Simulation summary

AlBi₃S₆ (#160) (at the lattice parameters of Bi₃AlSe₆) was studied in r2SCAN+D3(BJ), where its calculated smallest direct gap equals 1.404 eV. In₂ScGaN₄ (#8) was studied in HSE06, where its minimum first-shell coordination distance d_min of N equals 2.149 angstrom and its longest N–X distance (X = first-shell neighbor) equals 2.378 angstrom. Within PBEsol, MgIn2GeN4 (I-42m) (-1% biaxial strain in the (100) plane) is found to have a cell volume per atom of 13.4 Å3/atom. InPdLi₂ (#216) was studied in PBEsol, where its elastic stiffness constant C44 equals 43.68 GPa and its Poisson's ratio (Hill) equals 0.352. VWAuPt (Pmmm) was studied in revTPSS, where its formation energy from the elements equals -0.02 eV/atom. Within LDA, YLaO₃ (#187) is found to have a cell volume per atom of 19.7 Å3/atom. Within HSE06, CaAgSbO4 (I-4) (on the lattice of CaAgAsO4) is found to have a calculated electronic band gap of 2.52 eV. Within r2SCAN, MgRbSbI₆ (#149) is found to have a unit cell dimension a of 7.685 angstrom, a length of lattice vector c of 8.150 angstrom, a D_calc of 3.956 g/cm3, an average nearest-neighbour interatomic distance of 3.030 angstrom, a minimum first-shell coordination distance d_min of Rb of 3.673 angstrom and a longest Rb–X distance (X = first-shell neighbor) of 3.673 angstrom.